In4Al2O9 (space group #63) by r2SCAN => net moment 0.00 μB per atom
AgCdIn2V3O12 (space group #15) by r2SCAN => net moment 0.00 μB per atom
Ca3CuGa2P3S (space group R3m) by r2SCAN => net moment 0.00 μB per atom
Ca5InGe9O24 (space group #8) by HSE06 => net moment 0.00 μB per atom
La15MoO16Se4S8 (space group Pmm2) by r2SCAN => volume 20.5 Å³ per atom
Ca2BiBr (space group #141) by r2SCAN => energy of formation -1.53 eV per atom
Hf5C4S2 (space group #164) by r2SCAN => density 10.10 g/cm³, cohesive energy 7.45 eV/atom, states at Fermi level 0.133 per eV per atom
Al31VTe18S30 (space group #1) by r2SCAN (remark: the magnetic order is undecided) => net moment 0.03 μB per atom
Ta2PdAl3 (space group P63/mmc), interstitial He by r2SCAN (remark: in a cell of 12 atoms) => binding energy of one added He atom -4.00 eV, volume that one added He atom takes up 7.9 Å³
W2O5(SO4) (space group #14) by HSE06+D3 => volume 12.6 Å³ per atom
Ca3MgCdO5 (space group #156) by r2SCAN => density 4.13 g/cm³, energy above competing phases 139 meV/atom, cohesive energy 4.97 eV/atom
TiB4O2N4 (space group #143), neutral N vacancy by r2SCAN => change of the net moment by a vacancy 0.00 μB
MgInPSe (space group Pmn21) by a search for surface states (r²SCAN+rVV10) => calculated part of the gap that surface states fill 0.03 eV, calculated reach of filled surface states into the gap 0.03 eV, calculated reach of empty surface states into the gap 0.00 eV
chalcopyrite AgAlS2 (space group I-42d), Be on Al's site by r²SCAN+rVV10, against HSE06's band edges => dopant acceptor level above the valence-band top 0.59 eV, defect's deepest level, from the nearer band edge 0.59 eV
LaIrPO (space group #129) by r2SCAN => volume 17.4 Å³ per atom
SbBO3 (space group #14) by r2SCAN => net moment 0.00 μB per atom
Mg11BeSnSi11As24(1 -1 0) slab (space group #1) by r2SCAN (remark: may be polar) => surface energy 0.87 J/m²
CuAlBPN4(1 0 3) slab (space group #82) by r2SCAN (remark: may be polar) => surface energy 2.04 J/m²
ordered Sn0.25Ge0.5Si0.25(1 0 2) slab (space group #122) by the study of adsorption in HSE06+D4 (starting from r²SCAN's structures) => adsorption energy of O by HSE06+D4 -0.54 eV, adsorption energy of S by HSE06+D4 -0.69 eV, adsorption energy of O less that of S by HSE06+D4 0.15 eV
AlTi2N3 (space group #129) by r2SCAN => density 4.99 g/cm³, energy above competing phases 109 meV/atom, cohesive energy 6.28 eV/atom, states at Fermi level 0.32 per eV per atom
Ca3Cu12PdO16 (space group #42) by HSE06 => energy of formation -1.04 eV per atom
TiMoB3(1 3 1) slab (space group #63) by r2SCAN => work function 4.62 eV
CsCdThPSe2 (space group Cmcm), elements: metals by r²SCAN+rVV10 => energy of the cheapest swap of two unlike atoms 3.02 eV
CaBiZnO2(AsO4) (space group P21/c) by r2SCAN => volume 14.3 Å³ per atom